| Formula | Case | Method | Result |
|---|---|---|---|
| indium phosphide | In-site Bi (BiIn), defect charge of 0 | r2SCAN | avg. Bader charge (4 P sites, 2.7 Å from defect center) -0.84 e; avg. Bader charge (12 In sites, 4.2 Å from defect center) 0.82 e; avg. Bader charge (4 P sites, 4.9 Å from defect center) -0.82 e |
| gallium phosphide | H-Zn pair (H_i–Zn_Ga), charge 0, atom: P with 1 Zn at 2.29 Å and 3 Ga at 2.34 to 2.35 Å, 2.3 Å from the defect | r2SCAN | ground-state partial charge on phosphorus from Bader analysis -0.81 e; shift in the QTAIM atomic charge of P from its value in the defect-free crystal -0.01 e |